Compound  Symmetry  Case  Method  Remark  Result
gaseous SnCl3(NHMe)  -  name: trichloro(methylamido)tin  ωB97M-V//ωB97X-D3(BJ)  not checked against measurements; the ion is at best metastable  adiabatic ionization potential 8.84 eV
one W atom on free-standing monolayer 1H-MoS2 with one Mo vacancy  -  -  r2SCAN+rVV10  not checked against measurements; the atom falls into the opening, which then holds it; leaving the opening costs more  Eb for penetration through the sheet, from the landing site 0.00 eV
rutile (TiO2)  -  substitutional Fe impurity at the Ti site, charge +2, spin 2, about Cs symmetry, nucleus: O with 3 Ti at 1.94 to 1.98 Å, 4.14 Å from the atom with the most spin, mean of 2 alike  DFT-HSE06  -  smallest-magnitude principal value of the ¹⁷O hyperfine tensor 0.00 MHz; ¹⁷O principal hyperfine coupling constant (middle by magnitude) -0.06 MHz; ¹⁷O A-tensor eigenvalue of largest magnitude -2.76 MHz; core-polarisation term of the isotropic ¹⁷O HFCC 0.64 MHz
splitting of chemisorbed SiHF2 into adsorbed SiF2 and a hydrogen adatom on Si-terminated NbSi2(10-12)  -  -  rev-vdW-DF2  not checked against measurements  ΔE_rxn (species adsorbed separately) -0.17 eV
parallel bilayer of InSe in AbbA AbbA stacking  -  compressive normal stress of 8 GPa across the layers, letters run bottom to top, capital letters denote anions  optB86b-vdW  not checked against measurements; sensitive to the choice of valence shells  energy (enthalpy) relative to AbbA BccB stacking 621.27 meV per unit cell; interlayer distance between facing atomic planes 3.121 angstrom
triclinic ZrHfO4  P-1  Ti interstitial, chemically ordered alloy  r2SCAN with HSE06 band edges  a lower state may be missing; an unsure finite-size correction; such peaks were too low in GaN  photoluminescence peak energy for radiative recombination of a conduction-band electron with the defect in charge state +4 1.80 eV
bare W(110)  -  C atom (in C3H7Si; bonded to 2 H, C and Si) of reacted Si(nPr)Cl3 (split into C3H7Si (on W) and 3 × Cl (on W)), coverage 0.88 per nm²  PBEsol ΔSCF on r2SCAN+rVV10 geometries  its lab check passed, but had no case like this; other products may be lower  C 1s core-level binding energy (CLBE, Fermi-level reference, aligned to one measured peak) 284.09 eV
a free-standing (100) film of 6 cation layers cut from α-PbO2-type (Pbcn) GeO2  -  indexed on a 4.3 × 5.3 × 4.8 Å cell, bare  PBEsol on r2SCAN+rVV10 geometries  not checked against measurements  γ_surf (mean of both faces) 1.63 J/m²; excess energy over the rutile-type (P42/mnm) bulk crystal 529.5 meV per cation; bulk energy difference ΔE (parent crystal minus P42/mnm rutile) 98.0 meV per cation; magnitude of the vacuum-level offset between the two faces 0.01 eV